Calculated properties

* monoclinic hafnium oxide, (Lu_{Hf}–C_{O}) defect complex, charge +2, spin 1/2, on the O site with 3 Hf at a mean 2.08 Å, about C1 symmetry, nucleus: Hf with 7 O at 2.08 to 2.20 Å, 2.91 Å from the atom with the most spin: DD-PBE0 on HSE06 geometries (remark: the isotropic part lacks core polarization) isotropic ¹⁷⁷Hf hyperfine coupling a 19.9 MHz, axial ¹⁷⁷Hf hyperfine coupling b (A∥ = a + 2b) 2.13 MHz
* ordered Hf0.5Zr0.5O2 (Pc), (Va_{Hf}–W_{Hf}) defect complex, polar orthorhombic phase, Hf and Zr in alternate (001) planes, charge -1, spin 1/2, about C1 symmetry, nucleus: Hf with 7 O at 2.02 to 2.29 Å, 3.26 Å from the atom with the most spin: r2SCAN on HSE06 geometries (remark: this charge is never the stable one; the isotropic part lacks core polarization) isotropic ¹⁷⁷Hf hyperfine coupling a -3.08 MHz, axial ¹⁷⁷Hf hyperfine coupling b (A∥ = a + 2b) -0.15 MHz